r²SCAN+rVV10 gives Ca2HfSb4Sc (No. 10) a nearest-neighbour Hf–Sb distance of 2.91 Å, a nearest-neighbour Sc–Sb distance of 2.94 Å and a nearest-neighbour Ca–Sb distance of 3.14 Å.

DFT (r2SCAN) predicts that AcO6UY (No. 163) has a nearest-neighbour U–O distance of 2.09 Å, a nearest-neighbour Y–O distance of 2.26 Å and a nearest-neighbour Ac–O distance of 2.56 Å.

r²SCAN+rVV10 predicts that Cl12Cu2Pb5 (No. 12) has an enthalpy of formation of -1.22 eV per atom.

DFT (r2SCAN) predicts that Fe4TaZr3 (No. 123) has an average atomic basin volume of zirconium from Bader analysis of 14.2 Å³, an average atomic basin volume of tantalum from Bader analysis of 15.3 Å³ and an average atomic basin volume of iron from Bader analysis of 16.8 Å³.

DFT (r2SCAN) gives In2O7Pd2 (No. 227) a pressure derivative of the band gap of 17.9 meV/GPa, a calculated derivative of the band gap with respect to ln V of -3.81 eV, a calculated direct band gap deformation potential ∂Eg,dir/∂ln V of -3.81 eV and a modulus of hydrostatic compression of 213 GPa.

DFT (r2SCAN) gives AgAu5Ga (No. 123) a shear modulus μ of 19.4 GPa, a Young's modulus E of 55.3 GPa, a Poisson ratio of 0.43, a mass density of 15.3 g/cm³, a modulus of hydrostatic compression of 127 GPa and a Ranganathan–Ostoja-Starzewski anisotropy index of 1.4.

DFT (r2SCAN) predicts that CuH5K2Mg (No. 36) has an enthalpy of formation of -0.21 eV per atom.

DFT (r2SCAN) gives AgGaSr2 (No. 123) a density of electronic states at εF of 0.70 per eV per atom.